rev-vdW-DF2//r2SCAN+rVV10 run on bare W(110), reaction AlMe3 → C3H8Al* + H* (by C-H scission; AlMe3 = trimethylaluminium) at a full inhibitor layer of (dimethylamino)trimethylsilane (bound by SiMe3(NMe2) → SiC5H14N* + ½ H2; 2.0 per nm²), 1.48 nm² cell (remark: not checked against measurements; other bonds change too; the top may be a constrained point on the way into the layer) finished: transition-state energy (relative to the separated reactants) = -0.10 eV, shift of the transition-state energy by the inhibitor (inhibited less uninhibited surface, each at its best site) = 1.31 eV
B2GP-PLYP-D3(BJ)//ωB97X-D3(BJ) run on the gas-phase dissociative ionization e⁻ + InBr3(PMe3) → InBr3⁺ + PMe3 + 2 e⁻ (remark: not checked against measurements) finished: thermochemical threshold energy at 0 K = 11.72 eV